DFT results

a calculation of effective masses (r2SCAN on HSE06's structure, without spin-orbit coupling) gives SrCdSn2O6 (space group R3) an average effective mass of holes of 4.47 m_e, an electron density-of-states effective mass of 0.25 m_e, a lightest principal electron mass of 0.25 m_e, a largest principal value of the conduction-band effective mass tensor of 0.26 m_e, a CB to CB+1 separation ΔE at the CBM k-point of 3.13 eV and a density of states effective mass of holes m$_{dh}$ of 7.03 m_e.